F₉MnTi₂ in P3̄m1, trigonal by r²SCAN → modulus of rigidity (G) 37 GPa, Young modulus 97 GPa